Computed values

Compound, Case, Theory, Remark, Result
MoSi2, "(2 2 -1) face, C11b structure, unreconstructed, vicinal to (110), second lowest-energy edge termination in PBEsol at midway chemical potentials, whose least coordinated atom is Si with 5 neighbours, stoichiometric", PBEsol, not checked against measurements, surface energy 2.59 J/m2
"freestanding ZrO2 membrane with (100) faces and 6 cation layers, derived from the centrosymmetric Pbcn polymorph", "planes indexed using lattice constants 5.0, 5.6, 5.2 Å, after adsorption of 2 H2O on each face of the 29 Å² cell", LDA on r2SCAN+rVV10 geometries, the same calculation in r2SCAN+rVV10 missed its lab check; the Pbcn crystal isn't quite a minimum, "surface energy (mean of both faces, relative to the crystal and free H2O at 0 K) -0.41 J/m2; energy change from the bare film (per H2O taken up, negative if favorable) -2.339 eV"